- 21R-silicon carbide (space group R3m, rhombohedral): GFN1-xTB (tight binding) energy relative to the P63mc phase -2.02 meV/atom